DFT results

1. ferroelectric Pca2_1 Hf0.5Zr0.5O2(001) film sandwiched between Mo(110) electrodes under short-circuit conditions, 8 cation planes thick, ordered alloy, bcc Mo strained to fit the film, abrupt single-domain model, polarization counted from cubic fluorite, with 1/2 O removed and 1/2 N added for each outermost cation at its top interface, polarized toward the top interface, at the interface that the polarization points toward: r²SCAN+rVV10 (remark: not checked against measurements) number of contacts per unit area between film Zr and electrode Mo atoms 15.1 per nm², minimum d(Zr–Mo) across the interface (film Zr, electrode Mo) 2.72 angstrom, average Zr(film)–Mo(electrode) bond length 3.18 angstrom, number of contacts per unit area between film Hf and electrode Mo atoms 13.9 per nm², minimum d(Hf–Mo) across the interface (film Hf, electrode Mo) 2.92 angstrom, average Hf(film)–Mo(electrode) bond length 3.20 angstrom
2. gas-phase dissociation SnH2(NHMe2)⁺ → SnH2 + HNMe2⁺: ωB97M-V//ωB97X-D3(BJ) (remark: not checked against measurements) energy change on dissociation at 0 K 2.14 eV
3. hydroxylated (101) face of α-cristobalite (SiO2) bearing 4.9 Q³ silanols per nm², etch step (*O)2SiF2 + H2S(g) → (*O)SiF2(SH) + *OH (H2S breaking the Si-O back bond; once the site has reacted with 1 HF), 1.63 nm² slab model: r²SCAN+rVV10 r(Si–S) (newly formed bond, product) 2.10 angstrom, r(O–H) (newly formed bond, product) 0.96 angstrom
4. LiNbO3 (space group R3c), 180° domain boundary on (10-10), X wall, +1% biaxial strain perpendicular to the polar axis: r²SCAN+rVV10 2ξ from tanh fit of the wall profile 2.2 angstrom
5. MoOCl4* → MoCl4* + O* on Mo-precovered, Si-terminated tetragonal MoSi2(112) (19.4 Mo/nm²), lateral cell area: 1.24 nm²: harmonic transition-state theory on r²SCAN+rVV10//rev-vdW-DF2 (remark: the same calculation in rev-vdW-DF2 missed its lab check on clean surfaces' barriers; the barrier may be far too high, as the path may not begin at the reactant's lowest pose; the surface itself rearranges; the layer rearranges into a lower form than its reference; only an estimate, as no saddle converged; may be too fast, as any rise to the separated fragments isn't counted) log10 of the reaction probability per incident gas molecule at 300 °C 0.0
6. gas-phase reaction HfCpCl3 + Si(OCH3)(OSiH3)3 → Hf(OSi(OSiH3)3)Cl3 + cyclo[CH(CH3)CHCHCHCH], second reactant: a molecular model of a methoxy group; surface modeled: silica: ωB97X-D3(BJ) Hf-O distance (new bond, first product) 1.91 angstrom, Mayer's bond order for the new hafnium-oxygen bond in the first-listed product 1.09, partial atomic charge (Hirshfeld) on Hf in product 1 0.70 e, length of the new C-C bond in the second product 1.53 angstrom, Mayer bond order between the two newly bonded C atoms of the second product 1.04, Hirshfeld charge q(C) at the reaction site of product 2 -0.11 e
7. the asymmetric 45.0° grain boundary (4 -4 1)/(-1 -14 10) (Σ99) in fcc Ir: GGA-PBEsol (remark: not checked against measurements) grain boundary energy per unit area 2.12 J m-2
8. periodic (111) heterostructure of alternating B1-phase MgO and BeO layers, period of 4 + 2 cation planes, relaxed to zero stress: DFT-LDA (remark: not checked against measurements; the rock-salt cell is partly reconstructed) formation energy from 0.667 MgO (rock salt) + 0.333 BeO (wurtzite) 242.4 meV per formula unit
9. a-In-Ga-O (cation ratio In:Ga = 3:1), O atom (bonded to 3 In and 1 Ga; 3.21 Å from the defect) at an O vacancy holding one H (charge +1; as H on metal; the missing O was bonded to 3 In and 1 Ga; nearest metals Ga at 1.7 Å, In at 2.2 Å, In at 2.5 Å, Ga at 3.3 Å and In at 3.4 Å): r²SCAN (remark: such values missed their lab check; a learned potential made the glass) ¹⁷O NMR quadrupolar coupling parameter C_Q 3.24 MHz, η_Q 0.55
10. [BOF(OH)2]²⁻ dissolved in water, tetrahedral, S = 0: B3LYP-D4/C-PCM with no outer waters highest normal-mode frequency (harmonic) 3836 cm^-1
11. isolated system of one neutral helium atom and one neutral vanadium atom, lowest state found, referenced to the free atoms: scalar-relativistic PBE0 (remark: not checked against measurements) interatomic potential energy U(r) at r = 0.05 Å 9300.7 eV, interatomic potential energy U(r) at r = 0.07 Å 5907.7 eV, interatomic potential energy U(r) at r = 0.1 Å 3507.9 eV, interatomic potential energy U(r) at r = 0.125 Å 2480.0 eV, interatomic potential energy U(r) at r = 0.15 Å 1847.0 eV, interatomic potential energy U(r) at r = 0.2 Å 1125.1 eV
12. pristine (110) facet of Ta, ordered monolayer of the thiol C10H5F17S (R-SH → RS* + ½ H2, R = 1H,1H,2H,2H-perfluorodecyl), 2.61 molecules/nm², 1 per cell: optB88-vdW on rev-vdW-DF2 geometries (remark: not checked against measurements) average reaction energy per adsorbate (uncoated surface and gas as reference, negative = favourable) -3.83 eV
13. monoclinic HfO2 [P21/c], La(Hf), chemical potentials referenced to the elemental phases: rev-vdW-DF2 with HSE06 band edges (remark: not checked against measurements) formation energy for E_F in the middle of the band gap 2.18 eV, equilibrium charge state for a mid-gap Fermi level -1 e
14. hydroxylated α-Al2O3(0001) slab carrying 15.3 bridging OH groups per square nanometer of surface, S atom (in CH3O3S, which has no bond to the surface; bonded to 3 O and C; accepting an H bond from O) of reacted MeSO3H (split into CH3O3S (with no bond to the surface) and H (on O)), θ = 0.73 nm⁻²: PBEsol ΔSCF on r²SCAN+rVV10 geometries (remark: its lab check passed, but had no case like this; other products may be lower) S 2p3/2 binding energy (referenced to the vacuum level of the adsorbate-free surface, calibrated to one measured line) 172.06 eV
15. an isolated pair of neutral H and S atoms, lowest electronic state found, relative to the separate atoms: scalar-relativistic MP2 (remark: not checked against measurements) interatomic potential energy U(r) at r = 0.05 Å 3331.5 eV, interatomic potential energy U(r) at r = 0.07 Å 2141.1 eV, interatomic potential energy U(r) at r = 0.1 Å 1286.5 eV, interatomic potential energy U(r) at r = 0.125 Å 908.7 eV, interatomic potential energy U(r) at r = 0.15 Å 671.7 eV, interatomic potential energy U(r) at r = 0.2 Å 405.1 eV
16. HI_ads → H_ads + I_ads on θ-CuAl2(001), Al-terminated: harmonic transition-state theory on r²SCAN+rVV10//rev-vdW-DF2 (remark: the same calculation in rev-vdW-DF2 missed its lab check on barriers) log10 of the forward rate coefficient in s⁻¹ at 200 °C 12.7, log10 of the forward rate coefficient in s⁻¹ at 300 °C 12.6, log10 of the forward rate coefficient in s⁻¹ at 400 °C 12.6, 300 °C reverse rate constant per site at unit coverages, log10(k/s⁻¹) -1.3, log10 of the reaction probability per incident gas molecule at 300 °C -0.1
17. Y-doped antipolar orthorhombic Pbca ZrO2 with 6.25% Y on the cation sites and 1.56% charge-compensating O vacancies on the O sites, -2% biaxial strain relative to the polar phase's (111) plane, lowest-energy orientation for this phase, one Zr30Y2O63 SQS cell: r²SCAN+rVV10 Y effective coordination number 6.4, average first-shell bond length of Y 2.239 angstrom, Zr effective coordination number 6.7, average first-shell bond length of Zr 2.134 angstrom, O effective coordination number 3.4, average first-shell bond length of O 2.136 angstrom
18. gaseous FeOF2, name: difluorooxoiron: ωB97M-V//ωB97X-D3(BJ) (remark: not checked against measurements) EA (vertical) 3.25 eV
19. tungsten nitride WN [Pm-3m], Li(W): r²SCAN Bader charge on Li 0.86 e, Li site moment, m(Li) 0.0 Bohr magnetons, relaxation volume -2.0 Å³, minimum Li-N distance 2.08 angstrom
20. beta-Ga2O3 [C2/m], Ge on Ga's site next to N on O's site, charge 0, on the Ga site with 4 O at 1.84 to 1.87 Å and the O site with 4 Ga at 1.87 to 2.07 Å: r²SCAN (remark: such values missed their lab check) initial-state O 1s core-level binding-energy shift relative to the perfect crystal, averaged over 2 atoms 2.3 Å from the defect center 0.59 eV, O 1s initial-state CLS (binding-energy scale, perfect-crystal reference) of one atom at a distance of 2.4 Å from the defect centre 0.54 eV, initial-state O 1s core-level binding-energy shift relative to the perfect crystal, averaged over 4 atoms 3.0 Å from the defect center -0.14 eV, initial-state O 1s core-level binding-energy shift relative to the perfect crystal, averaged over 3 atoms 3.4 Å from the defect center -0.25 eV
21. freestanding anatase (I41/amd) TiO2 (001) slab with 6 cation layers, 2×2 surface unit cell, area 57 Å², H2O adsorbed on both sides, 6 on each: r²SCAN+rVV10 (remark: this method missed its lab check) γ_surf (mean of both faces, relative to the crystal and free H2O at 0 K) -0.50 J m-2, reaction energy per H2O taken up by the bare film (negative if exothermic) -1.104 eV
22. Pt2CuIn [P4/mmm]: GGA-PBEsol (remark: not checked against measurements) ballistic conductance per unit area across the (001) plane 0.567 ×10¹⁵ S/m², ballistic conductance per unit area across the (100) plane 0.431 ×10¹⁵ S/m², ballistic conductance per unit area across the (110) plane 0.429 ×10¹⁵ S/m², ballistic conductance per unit area across the (101) plane 0.525 ×10¹⁵ S/m², ballistic conductance per unit area across the (111) plane 0.499 ×10¹⁵ S/m², mean ballistic G/A, averaged over all planes 0.488 ×10¹⁵ S/m²
23. 4H-SiC, C(Si)–H(i) center, 4H polytype, charge 0, spin 1/2, on the hexagonal site of Si, about Cs symmetry, nucleus: C with 4 Si at 1.88 to 1.89 Å, 4.35 Å from the atom with the most spin, mean of 2 alike: DD-PBE0 on HSE06 geometries isotropic HFCC for ¹³C 20.3 MHz, dipolar ¹³C hyperfine coupling constant T (A∥ = a_iso + 2T) 1.68 MHz, net spin within the atom's Voronoi cell 0.018 electrons
24. Sb substituting for Si at the coincidence interface of tetragonal MoSi2(110) with Ti-terminated TiN(111), substituting on the most compressed Si site, one solute atom per 0.71 nm², matched at 4:9 surface cells, rotated by 0.1°, TiN strained by 0.9% and 0.6%: r²SCAN (remark: not checked against measurements; an idealized interface, with no sites tried inside the TiN) segregation energy E_seg (zero: solute substituting in bulk MoSi2, negative: bound) 0.17 eV
25. single Y atom on free-standing ML 1H-TaS2 with one empty S column: RPBE on rev-vdW-DF2 geometries (remark: the same calculation in r2SCAN+rVV10 missed its lab check; a lower state that displaces an atom of the sheet isn't counted) E_b at the lowest-energy site, relative to the free atom (positive = bound) 5.66 eV, energy of the lowest-energy site referenced to the adatom on the pristine sheet 0.21 eV
26. Co-Al compound CoAl [Pm-3m], self-supporting film (orientation (111), thickness 1.87 nm), 23-layer slab, Al-terminated on both sides: GGA-PBEsol relaxed d_1,2 (top layer = 1) 0.885 angstrom, relaxed d_2,3 (top layer = 1) 0.647 angstrom, relaxed d_3,4 (top layer = 1) 0.939 angstrom
27. pristine copper (111) substrate, intact adsorbed hexafluorobutadiene, θ = 1.14 nm⁻²: r²SCAN on r²SCAN+rVV10 geometries adsorbate-modified work function 5.44 eV
28. gaseous SeMe(SiH3), name: methyl(silyl)selenium: ωB97M-V without VV10//ωB97X-D3(BJ) permanent electric dipole moment 1.24 D
29. Mg-doped antipolar orthorhombic Pbca ZrO2 with 3.12% Mg on the cation sites and 1.56% charge-compensating O vacancies on the O sites, -3% biaxial strain relative to the polar phase's (001) plane, lowest-energy orientation for this phase, one Zr31MgO63 SQS cell: GGA-PBEsol (remark: not checked against measurements) energy difference from the polar Pca2_1 film, E − E_film(Pca2_1) -76.9 meV per formula unit
30. Ru(0001)/a-TiO/Ru(0001) sandwich with a roughly 4 Å melt-quenched TiO layer between hcp Ru electrodes, most stable of 3 small samples, stacking sequence given bottom to top, close-packed rows aligned: PBEsol + Landauer transport (remark: the same calculation in r2SCAN missed its lab check on sharp joins of pure metals; a learned potential made the glass) RA product 4.64 fΩ m², mean electron reflection probability 88.6 %, areal Landauer conductance 0.1911 ×10¹⁵ S/m²
31. c-Si, V(Si)–Li(i) center, charge +1, spin 1, about Cs symmetry, nucleus: Si with 4 Si at 2.36 to 2.38 Å, 6.86 Å from the atom with the most spin: DD-PBE0 on HSE06 geometries net spin within the atom's Voronoi cell 0.033 electrons
32. C2H2(ads) on NiAl(110) with Al/Ni termination: rev-vdW-DF2 ΔZPVE on adsorption 0.08 eV, net Bader charge of the adsorbate -1.50 e, ΔΦ (after minus before adsorption) at one adsorbate per 0.94 nm² -0.32 eV, maximum harmonic vibrational wavenumber of the adsorbate 2956 cm^-1